DFT results

When Au₂TlKTe₂ [P3̄m1] is calculated with r2SCAN+SOC, the DOS near EF (about ±0.2 eV) is 0.030 states/eV per atom.

When GaSc₃(1 1 1) [Pm3̄m] (film 10.0 angstroms in thickness) is calculated with DFT-r2SCAN, the DOS near EF (about ±0.2 eV) is 1.446 states/eV per atom.

We ran DFT (LDA) on NbZrHf₂N₄(112̄0) [R3̄m] (film 6.3 angstroms in thickness) and found that its DOS near EF (about ±0.2 eV) is 0.483 states/eV per atom.

When a thin film exposing the (001) face of Ag₃Au₄La₂ (ca. 7 Å thick, in the ordered crystal's own setting) is calculated with DFT (LDA), the DOS near EF (about ±0.2 eV) is 0.515 states/eV per atom.